DFT results

Within DFT (r2SCAN), cubic SrY12Ni6 (Im-3) is found to have a nearest neighbours (Ni–Ni) of 2.41 Å, a nearest neighbours (Y–Ni) of 2.64 Å and a nearest neighbours (Sr–Y) of 3.69 Å.
Within r2SCAN+rVV10, tetragonal RbLi2TeCl (I4mm) is found to have a nearest neighbours (Li–Cl) of 2.57 Å, a nearest neighbours (Li–Te) of 2.66 Å and a nearest neighbours (Rb–Te) of 3.69 Å.
Within DFT (r2SCAN), orthorhombic Y3Al3Ge2 (Cmcm) is found to have a nearest neighbours (Al–Al) of 2.43 Å, a nearest neighbours (Al–Ge) of 2.46 Å, a nearest neighbours (Y–Al) of 2.99 Å and a nearest neighbours (Y–Ge) of 2.99 Å.
rhombohedral CsPbCo2Br8 (R-3) was studied in r2SCAN+U+rVV10, where its nearest neighbours (Co–Br) equals 2.35 Å, its nearest neighbours (Pb–Br) equals 2.90 Å and its nearest neighbours (Cs–Br) equals 3.83 Å.
Within r2SCAN+rVV10, Cs3Bi5Cu2S10 (Pnnm) is found to have a nearest neighbours (Cu–S) of 2.32 Å, a nearest neighbours (Bi–S) of 2.64 Å and a nearest neighbours (Cs–S) of 3.40 Å.
Within DFT (r2SCAN), orthorhombic VFePt2 (Pmmn) is found to have a nearest neighbours (Fe–Pt) of 2.67 Å and a nearest neighbours (V–Pt) of 2.68 Å.
monoclinic Sr2CuGe (P2_1/m) was studied in DFT (r2SCAN), where its nearest neighbours (Cu–Ge) equals 2.49 Å and its nearest neighbours (Sr–Cu) equals 3.05 Å.
monoclinic AlTa6C3S6 (C2/m) was studied in DFT (r2SCAN), where its nearest neighbours (Ta–C) equals 2.20 Å and its nearest neighbours (Al–S) equals 2.40 Å.
NaLa2WO6 (P21/c) was studied in r2SCAN+U, where its nearest neighbours (W–O) equals 1.96 Å, its nearest neighbours (Na–O) equals 2.30 Å and its nearest neighbours (La–O) equals 2.36 Å.
monoclinic C16H12CuN4O4 (C2/c) was studied in r2SCAN+rVV10, where its nearest neighbours (N–H) equals 1.02 Å, its nearest neighbours (C–H) equals 1.08 Å, its nearest neighbours (C–O) equals 1.25 Å, its nearest neighbours (C–N) equals 1.34 Å, its nearest neighbours (C–C) equals 1.37 Å and its nearest neighbours (Cu–O) equals 1.99 Å.
Within DFT (r2SCAN), rhombohedral CoPt2Cu (R-3m) is found to have a nearest neighbours (Co–Pt) of 2.63 Å and a nearest neighbours (Pt–Cu) of 2.66 Å.
rhombohedral LuCo3 (R-3m) was studied in DFT (r2SCAN), where its nearest neighbours (Co–Co) equals 2.37 Å and its nearest neighbours (Lu–Co) equals 2.85 Å.
Within r2SCAN+rVV10, monoclinic Nb2PdSe4S2 (C2/m) is found to have a nearest neighbours (Pd–S) of 2.33 Å, a nearest neighbours (Pd–Se) of 2.46 Å, a nearest neighbours (Nb–S) of 2.48 Å and a nearest neighbours (Nb–Se) of 2.62 Å.
Hf3Fe7Co2 (R-3m) was studied in DFT (r2SCAN), where its nearest neighbours (Fe–Co) equals 2.43 Å, its nearest neighbours (Fe–Fe) equals 2.43 Å, its nearest neighbours (Hf–Fe) equals 2.82 Å and its nearest neighbours (Hf–Co) equals 2.83 Å.
cubic SrRhAs (P2_13) was studied in DFT (r2SCAN), where its nearest neighbours (Rh–As) equals 2.36 Å and its nearest neighbours (Sr–Rh) equals 3.24 Å.
tetragonal MgNi2Zn (I4/mmm) was studied in DFT (r2SCAN), where its nearest neighbours (Mg–Ni) equals 2.54 Å and its nearest neighbours (Ni–Zn) equals 2.54 Å.
Within DFT (r2SCAN), rhombohedral Pa2TeS (R-3m) is found to have a nearest neighbours (Pa–S) of 2.72 Å and a nearest neighbours (Pa–Te) of 3.15 Å.
Within DFT (r2SCAN), monoclinic Na3BiCd2O6 (C2/m) is found to have a nearest neighbours (Bi–O) of 2.13 Å, a nearest neighbours (Cd–O) of 2.33 Å and a nearest neighbours (Na–O) of 2.38 Å.
monoclinic Li2Sc2ZrSe6 (C2/m) was studied in DFT (r2SCAN), where its nearest neighbours (Zr–Se) equals 2.69 Å, its nearest neighbours (Sc–Se) equals 2.70 Å and its nearest neighbours (Li–Se) equals 2.77 Å.
HfMnAl (Imma) was studied in DFT (r2SCAN), where its nearest neighbours (Mn–Mn) equals 2.58 Å, its nearest neighbours (Mn–Al) equals 2.61 Å and its nearest neighbours (Hf–Mn) equals 3.02 Å.
monoclinic C13H15ClN2O6 (P2_1) was studied in r2SCAN+rVV10, where its nearest neighbours (H–O) equals 0.99 Å, its nearest neighbours (H–N) equals 1.02 Å, its nearest neighbours (C–H) equals 1.08 Å, its nearest neighbours (C–O) equals 1.21 Å, its nearest neighbours (O–N) equals 1.22 Å and its nearest neighbours (C–C) equals 1.38 Å.
Within DFT (r2SCAN), monoclinic Zr2AgIn2 (C2/m) is found to have a nearest neighbours (Ag–In) of 2.91 Å, a nearest neighbours (Zr–Ag) of 2.98 Å and a nearest neighbours (Zr–In) of 3.04 Å.
monoclinic KTlGe2Cl6 (C2/c) was studied in r2SCAN+rVV10, where its nearest neighbours (Ge–Cl) equals 2.31 Å, its nearest neighbours (K–Cl) equals 3.03 Å and its nearest neighbours (Tl–Cl) equals 3.10 Å.
Within DFT (r2SCAN), tetragonal calcium zirconium oxide (CaZrO3) (I4/mcm) is found to have a nearest neighbours (Zr–O) of 2.06 Å and a nearest neighbours (Ca–O) of 2.48 Å.
Within DFT (r2SCAN), cubic Zr2MnRh (Fm-3m) is found to have a nearest neighbours (Zr–Mn) of 2.86 Å and a nearest neighbours (Zr–Rh) of 2.86 Å.
Within DFT (r2SCAN), monoclinic LaPt2GeSb (P2_1/m) is found to have a nearest neighbours (Pt–Ge) of 2.51 Å, a nearest neighbours (Pt–Sb) of 2.64 Å and a nearest neighbours (La–Pt) of 3.25 Å.
orthorhombic sodium silanide (NaSiH3) (Pnma) was studied in DFT (r2SCAN), where its nearest neighbours (Si–H) equals 1.53 Å and its nearest neighbours (Na–H) equals 2.45 Å.
trigonal BaMgCdAs2 (P3m1) was studied in r2SCAN+rVV10, where its nearest neighbours (Cd–As) equals 2.72 Å, its nearest neighbours (Mg–As) equals 2.73 Å and its nearest neighbours (Ba–As) equals 3.30 Å.
Within DFT (r2SCAN), monoclinic CaLa3Co (C2/m) is found to have a nearest neighbours (La–Co) of 2.45 Å and a nearest neighbours (Ca–La) of 3.87 Å.
Within r2SCAN+rVV10, monoclinic Sn3GeSe4 (P2/c) is found to have a nearest neighbours (Ge–Se) of 2.64 Å and a nearest neighbours (Sn–Se) of 2.82 Å.
Within r2SCAN+rVV10, triclinic C11H15N5O3 (P-1) is found to have a nearest neighbours (H–N) of 1.02 Å, a nearest neighbours (C–H) of 1.08 Å, a nearest neighbours (C–O) of 1.23 Å and a nearest neighbours (C–N) of 1.33 Å.
K4Sm3TbTe8 (R-3m) was studied in r2SCAN+rVV10, where its nearest neighbours (Tb–Te) equals 3.11 Å, its nearest neighbours (Sm–Te) equals 3.14 Å and its nearest neighbours (K–Te) equals 3.48 Å.